{"formula": "non-crystalline SiO2 with 4.1 F atoms per square nanometre", "case": "ligand transfer F* + SOCl2 → Cl* + SOFCl, which hands Cl to a top Si atom (originally bonded to 3 O and 1 F), 1.45 nm² cell", "xc": "HSE06-D3(BJ)//r²SCAN+rVV10", "remark": "not checked against measurements; one patch of a glass that a learned potential made; the surface is metastable, as it has a lower form", "adsorption energy before reaction (negative if bound) [eV]": -0.55, "reaction energy ΔE = E(separated products) − E(separated reactants) [eV]": 0.45, "reaction energy to the adsorbed products, referenced to the separated reactants, excluding desorption [eV]": 0.06, "product desorption energy [eV]": 0.39}